Computed values

Calculations on monoclinic P21/c ZrO$_{2}$ with 18.8% cation-site Pr doping and 4.69% of O sites vacant for charge compensation (cell and ions relaxed to zero stress, single Zr$_{26}$Pr$_{6}$O$_{61}$ SQS cell) with r2SCAN+rVV10 yield a monoclinic cell angle of 97.1 degrees and a crystal volume per cation-sublattice site of 36.64 Å3.